[GFN1-xTB (tight binding)] body-centered tetragonal C: compression modulus = 493 GPa; vs lab value: C (diamond, Fd-3m): bulk modulus 435 GPa
[Stillinger-Weber (force field)] Cd5HgS5Se in P31m: compression modulus = 61 GPa
[SevenNet-l3i5 (machine-learned potential)] ordered In0.8Al0.2N in R-3m: compression modulus = 181 GPa
[LAK] SnZrO3 in Pm-3m: compression modulus = 160 GPa